tetragonal PdPtMg2 (space group P4/mmm, No. 123) / DFT-PBEsol / bulk modulus 120 GPa
LiLuAg (space group P-62m) / DFT-PBEsol / bulk modulus 56 GPa
Hg2AgAlTe4 (space group I-42m) / DFT-PBEsol / bulk modulus 46 GPa
tetragonal Al5TaTi2 (space group I4/mmm, No. 139) / PET-OMAD-S (machine-learned potential) / bulk modulus 118 GPa
tetragonal ordered Sc0.875In0.125N (space group P4/mmm, No. 123) / PET-OMAD-S (machine-learned potential) / bulk modulus 195 GPa
orthorhombic ZnAuNi2 (space group Cmmm, No. 65) / DFT-HSE06 / bulk modulus 164 GPa
orthorhombic PtCaH4 (space group Immm, No. 71) / DFT-PBEsol / bulk modulus 50 GPa
rhombohedral ordered Sr1.5Ca0.5Rh3Mg (space group R3m, No. 160) / DFT-PBEsol / bulk modulus 91 GPa
trigonal HfLaSbO6 (space group P312, No. 149) / DFT-PBEsol / bulk modulus 136 GPa
monoclinic Cd2KCsOSe2 (space group Cm, No. 8) / MACE-MPA-0 (machine-learned potential) / bulk modulus 16 GPa
orthorhombic Sn2Ge4SiC (space group Fmm2, No. 42) / DFT-PBEsol / bulk modulus 76 GPa
orthorhombic ZnPd4La (space group Cmmm, No. 65) / DFT-PBEsol / bulk modulus 138 GPa